First-principles data

Q: What does r²SCAN give for AlCuNi (Imma, No. 74) (at p = 6 GPa)?
A: The density of states within about 0.2 eV of the Fermi energy is 0.469 states/eV per atom.

Q: What does LDA give for VMnIrRh (Pmmm) (+3% biaxial strain in the (001) plane)?
A: The density of states within about 0.2 eV of the Fermi energy is 0.877 states/eV per atom, the Fermi velocity averaged over the Fermi surface is 4.193 10⁵ m/s, the spin polarization around the Fermi energy is -17.94 %, the maximum local spin moment is 1.746 μ_B, the orbital moment m_orb of the most strongly magnetic element is 0.025 μ_B and the strain-induced change in total energy is 29.14 meV atom⁻¹.

Q: What does PBEsol+SOC give for Cu₃WTi₄ (P4/mmm, No. 123)?
A: The density of states within about 0.2 eV of the Fermi energy is 1.000 states/eV per atom, the maximum local spin moment is 0.659 μ_B and the maximum absolute m_orb over all atomic sites is 0.006 μ_B.

Q: What does GGA-PBEsol give for TiVCo4 (F-43m)?
A: The density of states within about 0.2 eV of the Fermi energy is 1.710 states/eV per atom, the spin polarization around the Fermi energy is -0.43 % and the maximum local spin moment is 0.179 μ_B.